According to r2SCAN, In5Ni2Nb4 in P2/m, No. 10 has a plasma frequency of 2.50 eV, a rms Fermi velocity of 3.08 ×10⁵ m/s, a resistivity times mean free path of 25.7 ×10⁻¹⁶ Ω m², a lowest plasma frequency of 2.30 eV, a highest plasma frequency of 2.71 eV and a resistivity times mean free path along best axis of 22.1 ×10⁻¹⁶ Ω m².

According to r2SCAN, Ba2Pt4Ga3Al in P-4m2 has a plasma frequency of 4.51 eV, a rms Fermi velocity of 5.89 ×10⁵ m/s, a resistivity times mean free path of 15.0 ×10⁻¹⁶ Ω m², a lowest plasma frequency of 2.86 eV, a highest plasma frequency of 5.14 eV and a resistivity times mean free path along best axis of 11.4 ×10⁻¹⁶ Ω m².